Computed values

We ran r²SCAN + T-matrix and Boltzmann transport on a F substitutional on O (FO) in corundum (aluminum(III) oxide) (1E20 defects/cm3 of charge -1, F shifted off its lattice site (interstitial-like, adjacent vacancy), no phonon scattering by carriers, direction-averaged) (remark: this method missed its lab check on dopants that give free carriers; the defect's scattering is probably a little low) and found that its phonon thermal conductivity at 200 K is 39.6 W m-1 K-1, its phonon thermal conductivity at 400 K is 20.2 W m-1 K-1 and its phonon thermal conductivity at 600 K is 14.2 W m-1 K-1.

We ran r²SCAN + T-matrix and Boltzmann transport on a Ga substitutional on Zr (GaZr) in monoclinic zirconium(IV) oxide (defect charge -1, conc. 1E20 cm-3, w/o free-carrier scattering, directional avg.) (remark: this method missed its lab check on dopants that give free carriers; the defect's scattering is probably a little low; the host's anharmonic force constants fit less well than usual) and found that its phonon thermal conductivity at 200 K is 13.8 W m-1 K-1, its phonon thermal conductivity at 400 K is 7.22 W m-1 K-1 and its phonon thermal conductivity at 600 K is 5.13 W m-1 K-1.

When a Sc substitutional on Ga (ScGa) in IGZO in R3m, #160 (ordered structure, neutral defects, concentration 1 × 10²⁰ cm⁻³, directionally averaged) is calculated with PBEsol (partly with r²SCAN force constants) + T-matrix and Boltzmann transport (remark: the same calculation in r2SCAN missed its lab check; the real, disordered material conducts heat much less well), the phonon thermal conductivity at 200 K is 39.3 W m-1 K-1, the phonon thermal conductivity at 400 K is 15.9 W m-1 K-1 and the phonon thermal conductivity at 600 K is 9.89 W m-1 K-1.

When an As substitutional on Zn (AsZn) in zinc monoxide (defect charge +1, conc. 1E20 cm-3, w/o free-carrier scattering, directional avg.) is calculated with r²SCAN + T-matrix and Boltzmann transport (remark: this method missed its lab check on dopants that give free carriers; the defect's scattering is probably a little low), the phonon thermal conductivity at 200 K is 33.6 W m-1 K-1, the phonon thermal conductivity at 400 K is 19.5 W m-1 K-1 and the phonon thermal conductivity at 600 K is 13.6 W m-1 K-1.

We ran HSE06 (partly with r²SCAN force constants) + T-matrix and Boltzmann transport on a Fe substitutional on Si (FeSi) in 4H-carborundum (4H structure, h site of the Si sublattice, defect charge +1, 1 unpaired e⁻, 1 × 10^20 defects per cm³, scattering by free carriers omitted, mean over directions) (remark: the same calculation in r2SCAN missed its lab check on dopants that give free carriers; the defect's scattering is probably a little low; leaves out scattering by the defect's spin or reorientation; from a small supercell, whose images affect the defect strongly) and found that its phonon thermal conductivity at 200 K is 409 W m-1 K-1, its phonon thermal conductivity at 400 K is 165 W m-1 K-1 and its phonon thermal conductivity at 600 K is 110 W m-1 K-1.

When a Sb substitutional on Al (SbAl) in aluminium nitride (defect charge +2, conc. 1E20 cm-3, w/o free-carrier scattering, directional avg.) is calculated with HSE06 (partly with r²SCAN force constants) + T-matrix and Boltzmann transport (remark: the same calculation in r2SCAN missed its lab check on dopants that give free carriers; the defect's scattering is probably a little low), the phonon thermal conductivity at 200 K is 173 W m-1 K-1, the phonon thermal conductivity at 400 K is 102 W m-1 K-1 and the phonon thermal conductivity at 600 K is 74.5 W m-1 K-1.

When La on In's site in zinc-blende InP in F-43m (neutral, 1e20 defects/cm³) is calculated with HSE06 (partly with r²SCAN force constants) + T-matrix and Boltzmann transport (remark: the same calculation in r2SCAN missed its lab check; from a small supercell, whose images affect the defect strongly), the phonon thermal conductivity at 200 K is 32.2 W m-1 K-1, the phonon thermal conductivity at 400 K is 18.5 W m-1 K-1 and the phonon thermal conductivity at 600 K is 12.9 W m-1 K-1.

When Ca on Ga's site in beta-Ga2O3 in C2/m (octahedral Ga site, charge -1, no free-carrier scattering, 1e20 defects/cm³, averaged over directions) is calculated with r²SCAN + T-matrix and Boltzmann transport (remark: this method missed its lab check on dopants that give free carriers; the defect's scattering is probably a little low), the phonon thermal conductivity at 200 K is 26.3 W m-1 K-1, the phonon thermal conductivity at 400 K is 12.3 W m-1 K-1 and the phonon thermal conductivity at 600 K is 8.13 W m-1 K-1.